Calculated properties

compound	space group	system	experiment	theory	result
tetragonal CuGaSeTe	I4mm, tetragonal	-	-	rev-vdW-DF2	mean atomic volume 20.5 Å3/atom
monoclinic In3Ga3As5Sb	Cm, monoclinic	-	-	PET-MAD-S 1.6 (machine-learned potential)	bulk modulus 56 GPa
trigonal V3S4Se2	P-3m1, trigonal	+0.5% uniaxial strain along [11-20]	-	DFT-LDA	largest local magnetic moment (spin contribution) 0.012 Bohr magnetons
GeSe2	-	sheet	-	r2SCAN meta-GGA	EA 5.71 eV
rhombohedral Ge9Si	R3m, rhombohedral	-	-	PBE+D3	enthalpy of formation 0.01 eV/atom
tetragonal LiCdPO4	I-4, tetragonal	+0.8% biaxial strain in the (110) plane	-	HSE06@PBE	calculated smallest valence-to-conduction band gap at the same k-point 5.395 eV
rutile ZnF2	-	-3% uniaxial strain along [001]	unstrained ZnF2 (P42/mnm): band gap 7.0 eV	HSE06@PBE	calculated VBM–CBM gap 6.02 eV
rhombohedral LiBiO3	R-3, rhombohedral	-	-	DFT (PBEsol)	mean atomic volume 12.4 Å3/atom